{"formula": "As₂Te₂Se(0001) surface", "sg": "R3̄m", "case": "Te termination above As, from the bulk band edges", "xc": "r2SCAN+rVV10", "ionization potential [eV]": 4.83}
{"formula": "Na₂PdO₂", "sg": "Immm", "case": "Hᵢ", "xc": "r2SCAN with HSE06 band edges", "trap level Et − Ev (+/0) [eV]": 1.67, "trap depth Ec − Et (+/0) [eV]": 1.44, "trap level Et − Ev (0/-) [eV]": 2.03, "trap depth Ec − Et (0/-) [eV]": 1.08}
{"formula": "MgSe (magnesium selenide)", "sg": "R3m", "case": "(101̄4)-oriented surface, Se termination above Mg, from the bulk band edges", "xc": "HSE", "electron affinity χ [eV]": 2.87}
{"formula": "Ba₂LaAlTe₅(010) surface", "sg": "Cmc2₁", "case": "LaTe termination above Te, from the bulk band edges", "xc": "r2SCAN+rVV10", "ionization potential [eV]": 5.06}
{"formula": "AlN (aluminium nitride)", "case": "Hf_Al–Zr_Al pair", "xc": "HSE", "binding energy Eb ((Hf_Al–Zr_Al)²⁺ from Hf_Al⁺ + Zr_Al⁺, energy cost of separating the pair) [eV]": -0.55, "binding energy Eb ((Hf_Al–Zr_Al)⁺ from Hf_Al⁺ + Zr_Al⁰, energy cost of separating the pair) [eV]": 0.51, "binding energy Eb ((Hf_Al–Zr_Al)⁰ from Hf_Al⁰ + Zr_Al⁰, energy cost of separating the pair) [eV]": 1.25, "binding energy Eb ((Hf_Al–Zr_Al)⁻ from Hf_Al⁰ + Zr_Al⁻, energy cost of separating the pair) [eV]": 1.57}
{"formula": "orthorhombic perovskite scandium orthoaluminate(001) surface", "case": "2 O termination above O, from the bulk band edges", "xc": "HSE", "ionization potential [eV]": 7.66}
{"formula": "MoMn₂P₁₂(101̄) surface", "sg": "C2/c", "case": "P termination above 3 P", "xc": "r²SCAN", "calculated band gap at the surface [eV]": 0.00}
{"formula": "rocksalt lanthanum monoselenide(110) surface", "sg": "Fm3̄m", "case": "half a layer of LaSe termination above LaSe", "xc": "r2SCAN+rVV10", "WF [eV]": 2.34}